DFT results

When a (1 0 0)-oriented surface of Sn₆Au₂Pd (C2/m, #12) (10.1 Å thick film) is calculated with DFT-PBEsol, the γ_surf is 0.74 J m⁻².

We ran DFT-r2SCAN on a neutral vacancy on the Nb sublattice (V_{Nb}) (site 1 of 5) in WNb₅CN₅ (Cm, #8) (36-atom simulation cell, with respect to the elemental phases) and found that its formation enthalpy is 2.78 eV.

When SnCdAsSb (Cm, #8) is calculated with DFT-PBEsol, the bulk elastic modulus is 45 GPa.

When Hf2PtGe2 (C2/m) is calculated with DFT-r2SCAN, the formation enthalpy is -0.81 eV atom⁻¹.

We ran DFT-PBEsol on a (1 1 0)-oriented surface of VB (I4₁/amd, #141) (5.3 Å thick film) and found that its γ_surf is 3.75 J m⁻².

We ran DFT-PBEsol on ordered Cs₀.₅Rb₁.₅PtBi₂ (Amm2, #38) and found that its formation enthalpy is -0.33 eV atom⁻¹.

We ran PET-OMAD-S (machine-learned potential) on W substituting for Ta (site 2 of 2) in K2BaTa3O9 (P-3m1) (1 in 6) and found that its substitution energy E_sub is 2.81 eV.

When a (0 1 0)-oriented surface of K₂HSBr (P2₁/m, #11) (14.4 Å thick film) is calculated with DFT-PBEsol, the electron affinity χ is 1.77 eV.